Computed values

compound & functional & ε(0) & measured \\
\hline
2H-MoSe₂ & r2SCAN+D3 & 13.3 & static permittivity 17.8 (2H, in the basal plane, infrared reflectivity) \\